First-principles data

Task: estimate the SevenNet-0 (machine-learned potential) result for Na3CrO4 (space group I-42m).
Answer: lowest optical phonon at the zone centre (negative if imaginary) 118.1 cm⁻¹

Task: estimate the MACE-MPA-0 (machine-learned potential) result for Zn9Ni2Au (space group P4/mmm).
Answer: lowest optical phonon at the zone centre (negative if imaginary) 48.30 cm⁻¹

Task: estimate the MACE-MPA-0 (machine-learned potential) result for Mg2Y3In (space group Cmmm).
Answer: lowest optical phonon at the zone centre (negative if imaginary) 51.53 cm⁻¹

Task: estimate the HISS result for TaSnSe2 (space group P63/mmc).
Answer: lowest optical phonon at the zone centre (negative if imaginary) 15.27 cm⁻¹